Simulation summary

r2SCAN+rVV10 predicts that BaAu2SnS4 (I222) (at 300 kelvin) has a median group velocity of heat-carrying phonons along the direction of lowest thermal conductivity of 0.92 km s⁻¹ and a median relaxation time of heat-carrying phonons along the lowest-κ direction of 11 ps.
r2SCAN+rVV10 gives BaAl2Te4 (P4/nbm) (at 300 K) a median group velocity of heat-carrying phonons along the direction of lowest thermal conductivity of 1.1 km s⁻¹ and a median relaxation time of heat-carrying phonons along the lowest-κ direction of 19 ps.